DFT results

DFT-PBEsol predicts that Sn8Pt5Pd (P2/m) has an average distance from Pt to its 8 nearest neighbors of 2.764 Å and an average distance from Pd to its 8 nearest neighbors of 2.771 Å.

DFT-PBEsol predicts that CoPtNi3Cu2Al7 (Amm2) has an average distance from Pt to its 8 nearest neighbors of 2.582 Å.

DFT-PBEsol predicts that Al8PtCuGd2Ge4 (C2/m) has an average distance from Pt to its 8 nearest neighbors of 2.516 Å and an average distance from Cu to its 8 nearest neighbors of 2.478 Å.

DFT-HSE06 gives Zr8Pd5Pt3Sn2Ge2Si4 (Cm) an average distance from Pt to its 8 nearest neighbors of 2.668 Å and an average distance from Pd to its 8 nearest neighbors of 2.664 Å.